{"compound": "Ca4Ir8P7", "space_group": "P2_1/m", "method": "r²SCAN", "C46 [GPa]": -4.8}
{"compound": "Ru2HfSi", "space_group": "Cmcm", "method": "r²SCAN", "L* value": 77, "CIELAB a*": -1, "color parameter b*": 2, "chroma in the CIE L*a*b* colour space": 2}
{"compound": "C2Fr2KO6", "space_group": "C2/m", "method": "r²SCAN", "E_form [eV/atom]": -1.70}
{"compound": "AuIrS2", "space_group": "R-3m", "method": "HSE", "calculated smallest direct gap [eV]": 2.50, "calculated E_gap with SO coupling [eV]": 2.09, "calculated lowest direct energy gap with spin–orbit effects [eV]": 2.51}
{"compound": "Br2Gd2Si", "space_group": "P-3m1", "method": "r2SCAN+rVV10 shifted to the HSE06 gap", "n_∞": 3.73, "high-frequency dielectric constant": 13.9, "refractive index at 589 nm": 2.33, "Δn (long-wavelength limit)": 1.421, "birefringence Δn at 589 nm": 1.678, "direct absorption edge (α = 1 μm⁻¹) [eV]": 0.66}
{"compound": "AgBiF6Li2", "space_group": "R3", "method": "r²SCAN", "Ag 4d orbital occupancy per atom": 10, "occupied Ag 4d band center relative to the valence band maximum [eV]": -0.39, "Bi 6s orbital occupancy per atom": 1.8, "occupied Bi 6s band center relative to the valence band maximum [eV]": -8.28, "Bi 6p orbital occupancy per atom": 1.0, "occupied Bi 6p band center relative to the valence band maximum [eV]": -4.72}
{"compound": "Ag2CdSnS4", "space_group": "Pc", "method": "r2SCAN+rVV10", "electron band mass [m₀]": 0.15}
{"compound": "B2BaS4", "space_group": "R-3c", "method": "r2SCAN+rVV10", "remark": "elastically unstable", "C11 [GPa]": 68.9, "C12 [GPa]": 37.7, "C13 [GPa]": 14.6, "C33 [GPa]": 20.7, "C44 [GPa]": -0.7, "C14 [GPa]": 2.1}
{"compound": "SeTe2Y3", "space_group": "C2/m", "method": "r2SCAN+rVV10", "remark": "metallic, and in good metals electrons carry most of the heat", "bulk modulus divided by modulus of rigidity": 2.27, "longitudinal sound velocity v_L [km/s]": 4.29, "sound velocity v_T (shear mode) [km/s]": 2.26, "mean sound speed [km/s]": 2.53, "θ_Debye [K]": 250, "minimal lattice thermal conductivity (k_min) [W/(m K)]": 0.54}
{"compound": "LaO11Ta3Ti", "space_group": "C2", "method": "r²SCAN", "effective hole mass parallel to b [m₀]": 1.6, "hole effective mass at 6° from the a axis [m₀]": 6.9, "hole mass 6° off the ab-plane normal [m₀]": 41}
{"compound": "Co3Ni4", "space_group": "I4/mmm", "method": "r²SCAN", "plasma frequency [eV]": 6.95, "rms band velocity at the Fermi level [×10⁵ m/s]": 4.72, "ρλ [×10⁻¹⁶ Ω m²]": 6.30, "minimum plasma energy ħω_p [eV]": 6.67, "highest plasma frequency ω_p in any direction [eV]": 7.08, "resistivity × MFP along the best axis [×10⁻¹⁶ Ω m²]": 5.49}
{"compound": "HfMnSe4", "space_group": "P2/m", "method": "r2SCAN+rVV10", "plasma frequency [eV]": 0.29, "rms band velocity at the Fermi level [×10⁵ m/s]": 1.78, "minimum plasma energy ħω_p [eV]": 0.12, "highest plasma frequency ω_p in any direction [eV]": 0.38, "resistivity × MFP along the best axis [×10⁻¹⁶ Ω m²]": 746}